First-principles data

With HSE06 on r²SCAN geometries, we obtain for an O atom (bonded to 2 In and 1 Ga; 2.44 Å from the defect) at interstitial H (charge +1; as a hydroxyl; nearest metals Zn at 2.4 Å, In at 2.6 Å, In at 2.7 Å, In at 2.8 Å and In at 3.4 Å) in amorphous In-Ga-Zn oxide (In:Ga:Zn = 3:1:1) (remark: such values missed their lab check; a learned potential made the glass) a ¹⁷O quadrupolar coupling constant C_Q of 5.65 MHz.
With r²SCAN+rVV10, we obtain for the reaction H* + H* → H2(g) (recombinative desorption) at two top atoms that face each other across a trough (Si-H and Ge-H) on H-covered Si(110) (1.25 nm² cell) a ΔE_ZPE of activation of -0.09 eV and a zero-point vibrational energy (ZPVE) correction to the reaction energy for forming the separated products of -0.15 eV.
Calculations on the aqueous cleavage of the In-N bond of InCl2(H2O)-NHIn(OH)2(H2O) (a cluster model of InN) by HF2⁻ (3 further explicit waters, etchant at 1 mol/L, a path on which the metal first binds the new group) with PBE0-D3(BJ)/SMD//B3LYP-D4 (remark: this method missed its lab check; the metal has fewer neighbors than in many solids, so may react far more easily than its film; the metal may hold too few waters; ωB97M-V's barriers on metals are below measured ones; forms with a further bridge, which can be much lower, were left out) yield a Gibbs energy of activation at 25 °C taken as the largest increase from the reactants or any preceding minimum on or off the reaction path of 61.8 kJ mol⁻¹ and a log₁₀(k_TST/s⁻¹) per bond (25 °C, [etchant] = 1 M) of 2.0.
Calculations on the protolysis reaction HfI₄(g) + CH₃C(O)OH(g) → Hf(CH₃C(O)O)I3(g) + HI(g) with r²SCAN-D4//ωB97X-D3(BJ) (remark: the same calculation in ωB97M-V missed its lab check on transition metals' reaction enthalpies) yield an enthalpy of reaction at 298 K of -28.2 kJ mol⁻¹.
With r²SCAN with a full core hole, we obtain for an O atom (neighbours Ga at 1.88 Å (which has 4 O), Ga at 1.88 Å (4 O), Ga at 1.94 Å (4 O); 2.22 Å from the defect) at an O vacancy (charge +2; the missing O was bonded to 2 In and 2 Ga; nearest metals Ga at 1.7 Å, Ga at 2.2 Å, In at 2.5 Å, In at 2.9 Å and Ga at 3.1 Å) in indium gallium oxide (amorphous, 1 In per 5 Ga) (broadening of 1 eV, energy axis shifted so the ZnO peak matches experiment) (remark: such values missed their lab check; a learned potential made the glass; includes a lasting rearrangement of the glass) an O K-edge absorption onset at a cross section of 0.25 Mb of 533.18 eV, a centroid energy of the O K-edge absorption spectrum between 528 and 548 eV of 538.65 eV, a photon energy of the 1st of 2 absorption maxima at the oxygen K edge of 535.0 eV and an E_peak (O K-edge XAS, 2nd of 2 peaks) of 544.1 eV.
With r2SCAN meta-GGA, we obtain for an O atom (bonded to 2 Ga and 1 Zn; 3.02 Å from the defect) at interstitial H (charge -1; as H on metal; nearest metals Zn at 1.7 Å, Ga at 1.7 Å, Ga at 2.8 Å, Ga at 3.0 Å and Ga at 3.4 Å) in gallium zinc oxide (amorphous, 2 Ga per 1 Zn) (remark: such values missed their lab check; a learned potential made the glass; usually not the lowest form at this charge) a ¹⁷O quadrupolar coupling constant C_Q of 4.94 MHz and an asymmetry parameter η of the electric field gradient tensor of 0.82.
Calculations on 16-formula-unit rock-salt MgO supercell with 1 Zr_Mg and 1 V_Mg (minimum-energy arrangement found, unstressed, SG I4/mmm, axes of the pseudocubic cell labeled a ≤ b ≤ c, single domain, T = 0 K, fixed strain) with r²SCAN+rVV10 with PBEsol's Born charges and ε∞ (remark: not checked against measurements; r2SCAN+rVV10 misses the rise in permittivity seen in real (Be,Mg)O films) yield a large-signal εr (E ∥ c, ±1 MV/cm) of 11.5, a ΔPc at 1 MV/cm of 0.93 μC/cm² and an energy stored per unit volume in a 1 MV/cm field parallel to c of 0.46 J/cm³.
With r²SCAN+rVV10, we obtain for a C atom (bonded to O and Co; one of 6 alike) of gaseous dicobalt octacarbonyl (Co2(CO)8) (gas phase, single molecule) a d_C-O of 1.14 Å and a d_C-Co of 1.79 Å.
Calculations on As on Si's site at the perfect screw dislocation in Si (silicon) in Fd3̄m, no. 227 (Burgers vector 1/2⟨110⟩, line along ⟨110⟩, core structure: glide set, reconstructed with a double period, one defect per 15.4 Å of line) with r2SCAN meta-GGA (remark: this method missed its lab check) yield a defect–dislocation binding energy for q = +1, positive for attraction of 0.09 eV.
With PBEsol on HSE06 geometries, we obtain for a pair made of a scandium-on-aluminum substitution and a boron-on-aluminum substitution in AlN (aluminum nitride) (charge +1, spin 1/2, about Cs symmetry, nucleus: N with 3 Al at 1.89 to 1.93 Å, with the most spin) an isotropic hyperfine parameter A_iso of ¹⁴N of 18.1 MHz, a ¹⁴N anisotropic hyperfine constant b (A∥ = a + 2b) of 30.9 MHz, a quadrupolar coupling constant CQ for nitrogen-14 of 4.80 MHz and a Voronoi atomic spin population ρ of 0.685 electrons.
Calculations on cleavage through a sheet of S on Rh sites in the (111) plane of Rh in Fm-3m (4.0 S per nm² or 1 per 4 primitive cells of the plane, neutral cell, cut between atomic planes 2.19 Å apart) with RPBE on rescaled r²SCAN geometries (remark: the same calculation in r2SCAN missed its lab check; may be of another magnetic state) yield an E_seg per S atom (bulk → relaxed cleavage surface, negative values weaken cohesion) of -1.55 eV and a relative change in relaxed work of separation with respect to the pure crystal of -26.5 %.
Calculations on a Zn atom (neighbours O at 1.92, 1.98 and 1.99 Å; H at 1.63 Å; nearest metal Zn at 2.71 Å; 1.63 Å from the defect) at an O vacancy holding one H (charge 0; as H on metal; the missing O was bonded to 1 In and 3 Zn; nearest metals Zn at 2.0 Å, Zn at 2.3 Å, Zn at 2.3 Å, In at 2.4 Å and Zn at 2.7 Å) in amorphous In-Zn oxide (In:Zn = 1:2) with r2SCAN meta-GGA (remark: not checked against measurements; a learned potential made the glass; it may ionize in a larger cell; the isotropic part lacks core polarization; this form is never the stable one in HSE06) yield a ⁶⁷Zn Fermi contact coupling constant of 14.3 MHz, a ⁶⁷Zn HFC tensor principal value of least magnitude of 12.9 MHz, a ⁶⁷Zn hyperfine tensor eigenvalue of second-largest magnitude of 13.3 MHz and a principal ⁶⁷Zn hyperfine coupling constant of largest magnitude of 16.7 MHz.
With transition-state theory on HSE06-D3(BJ)//r²SCAN+rVV10, we obtain for the reaction O-H* + SiH2(NMe2)2 → O-SiH2(NMe2)* + HNMe2 (first ligand exchange) on hydroxylated α-Al₂O₃ (0001) with a bridging OH density of 15.3 nm⁻² (1.37 nm² supercell) (remark: r2SCAN+rVV10 missed its lab check on barriers) a log10 k for the surface reaction of the adsorbed reactant (k in s⁻¹, 100 °C) of 5.3, a log10 k for the surface reaction of the adsorbed reactant (k in s⁻¹, 200 °C) of 6.7, a log10 k for the surface reaction of the adsorbed reactant (k in s⁻¹, 300 °C) of 7.6 and a log10 k for the surface reaction of the adsorbed reactant (k in s⁻¹, 400 °C) of 8.2.
Calculations on the band of the skeletal bend at CH bonded to two C and Pt (mixed with the symmetric Pt-C stretch of CH3 bonded to Pt; the higher in wavenumber of 2 such; one mode per cell) at the reacting site after the step Pt(MeCp)Me3 → Pt(MeCp)Me2* + Me* on Ru(0001) + 1/4 ML O (hcp hollows, 2×2) (cell area 1.0 nm²) with GGA-PBEsol (remark: such values missed their lab check in r2SCAN+rVV10; the product may have lower forms) yield a harmonic vibrational frequency of 546 cm^-1.
Calculations on the intermediate in the aqueous cleavage of the Si-O bond of Si(CH3)(OH)2-OSiH3 (a cluster model of a low-k organosilicate) by HF (6 further explicit waters, etchant at 1 mol/L, associative path; at this point: adduct) with B3LYP-D4/C-PCM yield a r(Si–O_leaving) of 1.733 Å, an internuclear separation R(Si–F) of the new bond of 1.864 Å and a ∠(new ligand–central atom–leaving group) of 172 degrees.
With r²SCAN+rVV10, we obtain for a free-standing (210) film of 8 cation layers cut from antipolar orthorhombic (Pbca) HfO2 (indexed on a 10.0 × 5.2 × 5.0 Å cell, with 3 H2O taken up on each face per 73 Å² cell) (remark: not checked against measurements) a mean cation q_Bader (cation layer 1 from the surface, two-face average) of 2.64 e, a mean cation q_Bader (cation layer 2 from the surface, two-face average) of 2.67 e, a mean cation q_Bader (cation layer 3 from the surface, two-face average) of 2.66 e and a mean cation q_Bader (cation layer 4 from the surface, two-face average) of 2.66 e.
With optB88-vdW on rev-vdW-DF2 geometries, we obtain for an ordered monolayer of the amine C8H19N (R-NH2 → RNH2*, R = octyl) on pristine Ta-terminated θ-TaN (0001) surface (4.48 molecules/nm², 1 per cell) (remark: not checked against measurements; noisy by about 0.05 eV) a substrate work function before coating of 5.27 eV.
With rev-vdW-DF2, we obtain for Al(iPr-amd)(CH3) adsorbed on Al-terminated NiAl(100) (iPr-amd: N,N'-diisopropylacetamidinate) (remark: this method missed its lab check) a formation energy referenced to solid Al and gas-phase CH₄, NH₃ and H₂ of 3.87 eV.
With HSE06 hybrid DFT, we obtain for a-In-Ga-Zn-O (In:Ga:Zn = 1:3:2) containing an F_i defect (mean over 5 sites with 1 Ga + 1 Zn around the defect's anion, Fermi level at the conduction band minimum, against ½F2) (remark: a learned potential made the glass; not checked against measurements) an energy of formation for charge state -1 of -3.46 eV.
Calculations on low-density amorphous InGaZnO₄ (mass density 4.75 g/cm³) containing an H_i defect (model 3 (168 atoms/cell), Fermi level at EC, reservoir ½H₂) with r2SCAN meta-GGA (remark: a learned potential made the glass; the activation energy is too high, to judge by measurements) yield an E_form,min + E_mig (long-range), charge +1 of 0.36 eV.
Calculations on As_Ga near the interface of pseudomorphic In₀.₅Ga₀.₅As on InP(001) (depth 5.2 Å in In₀.₅Ga₀.₅As from interface 1, 4 As nearest neighbours) with HISS (remark: one site in one model; the same calculation in HSE06 missed its lab check) yield a trap energy ET − EV for the +2/+1 transition, with respect to the In₀.₅Ga₀.₅As valence band of 0.34 eV and a trap energy ET − EV for the +1/0 transition, with respect to the In₀.₅Ga₀.₅As valence band of 0.66 eV.
Calculations on an In atom (with a share of the trapped electrons; neighbours O at 2.09, 2.09, 2.29 and 2.30 Å; nearest metal In at 2.84 Å; 2.01 Å from the defect) at an O vacancy holding one H (charge -1; as H on metal; the missing O was bonded to 2 In and 2 Zn; nearest metals In at 1.6 Å, In at 2.0 Å, Zn at 2.1 Å, Zn at 3.2 Å and Zn at 3.5 Å) in a-In–Ga–Zn–O with cation ratio In:Ga:Zn = 5:1:3 with HSE06 ΔSCF on r²SCAN geometries (remark: not checked against measurements; a learned potential made the glass; metals trap two of the electrons, and in HSE06 such forms are almost never as stable as charge +1; without the cell's charged background, about 0.2 eV higher per unit of positive charge) yield an In 3d core-level binding energy shift relative to the In average in the defect-free film of -0.54 eV.
Calculations on the reaction O-AlMe(OiPr)* + H2O2 → O-Al(OMe)(OiPr)* + H2O (oxidant's insertion; following O-H* + AlMe2(OiPr) → O-AlMe(OiPr)* + CH4; the grafted Al is bonded to one O and one OH of the surface) on (101) surface of α-cristobalite SiO₂ with 4.9 Q³ silanols per nm² (1.63 nm² supercell) with transition-state theory on rev-vdW-DF2//r²SCAN+rVV10 (remark: not checked against measurements) yield a log_10 r for barrier crossing from the gas phase (r in s⁻¹ per unoccupied site, p = 1 Torr, T = 100 °C) of -2.6, a log_10 r for barrier crossing from the gas phase (r in s⁻¹ per unoccupied site, p = 1 Torr, T = 200 °C) of -1.5, a log_10 r for barrier crossing from the gas phase (r in s⁻¹ per unoccupied site, p = 1 Torr, T = 300 °C) of -0.7, a log_10 r for barrier crossing from the gas phase (r in s⁻¹ per unoccupied site, p = 1 Torr, T = 400 °C) of -0.1, a log10 k for the surface reaction of the adsorbed reactant (k in s⁻¹, 100 °C) of -1.2 and a log10 k for the surface reaction of the adsorbed reactant (k in s⁻¹, 200 °C) of 2.1.
Calculations on a Ga atom (neighbours O at 1.80, 1.85, 1.89 and 1.93 Å; nearest metal In at 2.92 Å; 1.67 Å from the defect) at an O vacancy (charge +2; the missing O was bonded to 1 In and 2 Ga; nearest metals Ga at 1.7 Å, Ga at 2.2 Å, In at 2.3 Å, Zn at 3.1 Å and In at 3.3 Å) in amorphous In-Ga-Zn oxide (In:Ga:Zn = 2:1:1) with r2SCAN meta-GGA (remark: such values missed their lab check; a learned potential made the glass; includes a lasting rearrangement of the glass; the sign means little, as η is near 1) yield a ⁷¹Ga quadrupole coupling constant (C_Q) of -20.7 MHz and an asymmetry parameter η of the electric field gradient tensor of 0.96.